According to r²SCAN with HSE06's edges, double perovskite Sr2YSbO6 has a Schottky barrier for electrons against Al(001) by r2SCAN with HSE06's edges of 2.22 eV and a Schottky barrier for holes against Al(001) by r2SCAN with HSE06's edges of 3.55 eV.
At the r²SCAN with HSE06's edges level, double perovskite Ba2YBiO6 shows a Schottky barrier for electrons against Al(001) by r2SCAN with HSE06's edges of 0.72 eV and a Schottky barrier for holes against Al(001) by r2SCAN with HSE06's edges of 3.14 eV.
According to r²SCAN with HSE06's edges, RbY(SeO3)2 (Pnma) has a Schottky barrier for electrons against Al(001) by r2SCAN with HSE06's edges of 2.34 eV and a Schottky barrier for holes against Al(001) by r2SCAN with HSE06's edges of 3.40 eV.